MACE-MPA-0 (machine-learned potential) predicts that CoNi3GeSi3 (space group Pm) (-1.2% biaxial strain in the (001) plane) has an energy relative to the unstrained cell of 2.900 meV/atom and a mean in-plane stress, positive in tension of -3.195 GPa. PBEsol predicts that lithium niobium oxide (LiNbO3) (space group #12) (uniaxially strained by +1% along [010], zero transverse strain) has a hole mass (harmonic mean over directions) of 1.457 m_e, an energy relative to the unstrained cell of 0.766 meV/atom and a uniaxial stress, positive in tension of 2.038 GPa.